DFT results

## Bi5Ru2O12 in C2/m, neutral O vacancy, O-rich
r2SCAN+rVV10 results
ΔE<sub>f</sub>: 2.13 eV

## orthorhombic Ir<sub>3</sub>Zn<sub>5</sub> in Cmmm, orthorhombic, (111) surface
DFT (r2SCAN) results
work function φ: 4.44 eV

## chalcopyrite GeP<sub>2</sub>Zn in I-42d, tetragonal
r2SCAN+rVV10 results
ρ: 4.21 g/cm^3
energy above the convex hull of competing phases: -44 meV/atom
cohesion energy: 3.49 eV/atom
expt.: density = 4.17 g/cm³ (chalcopyrite)

## NaTeF5 in Pnma
hybrid DFT (HSE06) results
computed electronic band gap: 6.92 eV

## monoclinic FeGaMn<sub>2</sub>N in C2/m, monoclinic
DFT (r2SCAN) results
bulk modulus K: 128 GPa

## monoclinic Sc<sub>5</sub>Se<sub>6</sub> in C2/m, monoclinic
r2SCAN+rVV10 results
computed electronic band gap: 0.00 eV

## Sr2PdO3 in Immm, (001) surface
DFT (r2SCAN) results
valence band maximum below the vacuum level: 2.98 eV

## SrSiTeO6 in P312
DFT (r2SCAN) results
ρ: 4.88 g/cm^3
energy above the convex hull of competing phases: 9 meV/atom
cohesion energy: 5.17 eV/atom

## hexagonal Mn<sub>6</sub>Sn<sub>6</sub>Zr in P6/mmm, hexagonal
DFT (r2SCAN) results
ρ: 7.69 g/cm^3
energy above the convex hull of competing phases: 7 meV/atom
cohesion energy: 3.55 eV/atom
Fermi-level density of states: 0.75 per eV per atom

## rhombohedral Ge<sub>2</sub>Nb<sub>2</sub>Ru<sub>3</sub> in R3m, rhombohedral
DFT (r2SCAN) results
cell volume per atom: 15.8 Å^3/atom

## orthorhombic MoO<sub>3</sub>Y in Pnma, orthorhombic
DFT (r2SCAN) results
ρ: 6.37 g/cm^3
energy above the convex hull of competing phases: 148 meV/atom
cohesion energy: 6.46 eV/atom

## orthorhombic Fe<sub>13</sub>Mn<sub>3</sub> in Amm2, orthorhombic
DFT (r2SCAN) results
average formation energy E<sub>f</sub> for a vacancy set: 1.61 eV

## hexagonal AuCV<sub>2</sub> in P6<sub>3</sub>/mmc, hexagonal, (0001) surface
DFT (r2SCAN) results
γ<sub>surf</sub>: 1.86 J/m²

## orthorhombic Se<sub>4</sub>SnSr<sub>2</sub> in Ama2, orthorhombic
DFT (r2SCAN) results
energy cost of the most favourable interchange of two atoms of different species: 2.04 eV

## orthorhombic BCaIr in Pnma, orthorhombic
DFT (r2SCAN) results
shear modulus: 20 GPa
E: 55 GPa

## orthorhombic CTaZr in Pnma, orthorhombic
DFT (r2SCAN) results
cell volume per atom: 15.3 Å^3/atom

## Pb16Zn4Ti4Nb7AsO48 in Cm
DFT (r2SCAN) results
E<sub>form</sub>: -2.14 eV/atom

## triclinic ordered In<sub>0.25</sub>Ga<sub>1.75</sub>O<sub>3</sub> in P-1, triclinic
DFT (r2SCAN) results
magnetic moment: 0.00 μB/atom

## CsCl-type BeTi
DFT-PBEsol results
shear modulus: 80 GPa
E: 199 GPa

## Fe5Al4Si in P4/mmm
DFT (r2SCAN) results
cell volume per atom: 12.0 Å^3/atom

## orthorhombic Lu<sub>3</sub>O<sub>7</sub>Sb in Cmcm, orthorhombic, (011) surface
DFT (r2SCAN) results
γ<sub>surf</sub>: 1.10 J/m²

## orthorhombic Al<sub>2</sub>NiSr in Cmcm, orthorhombic
DFT (r2SCAN) results
cell volume per atom: 20.8 Å^3/atom

## rhombohedral Ga<sub>3</sub>Ru<sub>4</sub>Zr in R-3m, rhombohedral
DFT (r2SCAN) results
shear modulus: 92 GPa
E: 241 GPa

## orthorhombic Sb<sub>4</sub>SeY<sub>5</sub> in Immm, orthorhombic, (010) surface
r2SCAN+rVV10 results
γ<sub>surf</sub>: 0.72 J/m²

## hexagonal Fe<sub>3</sub>IrSc<sub>2</sub> in P6<sub>3</sub>/mmc, hexagonal
DFT (r2SCAN) results
shear modulus: 74 GPa
E: 186 GPa

## tetragonal GaTi<sub>2</sub>W in P4/mmm, tetragonal, (001) surface
DFT (r2SCAN) results
DFT-r2SCAN adsorption energy of atomic fluorine: -2.238 eV

## monoclinic Cu<sub>5</sub>Sn<sub>2</sub>Te<sub>7</sub> in C2, monoclinic, element: Sn
r2SCAN, calibrated results
tin-119 chemical isomer shift: 2.18 mm/s

## rhombohedral CuLuO<sub>2</sub> in R-3m, rhombohedral
hybrid DFT (HSE06) results
computed electronic band gap: 3.85 eV

## hexagonal OSSrZn in P6<sub>3</sub>mc, hexagonal
DFT (r2SCAN) results
magnetic moment: 0.00 μB/atom

## InIrO4 in P2/c, (110) surface
DFT (r2SCAN) results
work function φ: 6.57 eV

## CuGeAsTe in R3m, neutral Te vacancy
DFT (r2SCAN) results
vacancy-induced change in total magnetic moment: 0.00 μB

## 1T-S<sub>2</sub>Zr
r2SCAN+D4 results
E<sub>form</sub>: -1.80 eV/atom
expt.: formation enthalpy = -569 kJ/mol (trigonal)